Simulation summary

Q: What does rev-vdW-DF2 give for a 3-atom In cluster on bare Ge(100), with buckled dimers (p(2×2)) (lowest form found, unreacted with the surface) (remark: the same calculation in r2SCAN+rVV10 missed its lab check; may include a change of the surface itself)?
A: The −E_form per atom of the adsorbed cluster, relative to isolated adatoms (positive = stable) is 0.07 eV, the detachment energy of one atom to an isolated adatom is 0.01 eV and the average binding energy per atom of the supported cluster, free-atom reference (positive = bound) is 2.51 eV.

Task: estimate the r2SCAN+rVV10 result for 6-atom Zn cluster on H-covered Si(100)-(2×1), each dimer atom bearing one H (lowest form found, unreacted with the surface) (remark: this method missed its lab check; a larger cell may hold a lower, longer shape; rests on an intact structure that is metastable against reacting with the surface).
Answer: −E_form per atom of the adsorbed cluster, relative to isolated adatoms (positive = stable) 0.28 eV, detachment energy of one atom to an isolated adatom 0.44 eV, formation energy per metal atom (reference: bulk metal) 1.13 eV, average binding energy per atom of the supported cluster, free-atom reference (positive = bound) 0.56 eV, dissociation energy into adsorbed 4-atom and 2-atom clusters 0.66 eV and dissociation energy into adsorbed 3-atom and 3-atom clusters 0.53 eV

Q: What does DFT (PBEsol) give for a 2-atom Pd cluster on bare ZrN(100) (lowest form found, unreacted with the surface) (remark: the same calculation in r2SCAN+rVV10 missed its lab check)?
A: The −E_form per atom of the adsorbed cluster, relative to isolated adatoms (positive = stable) is 0.35 eV, the detachment energy of one atom to an isolated adatom is 0.70 eV, the formation energy per metal atom (reference: bulk metal) is 0.76 eV and the average binding energy per atom of the supported cluster, free-atom reference (positive = bound) is 3.69 eV.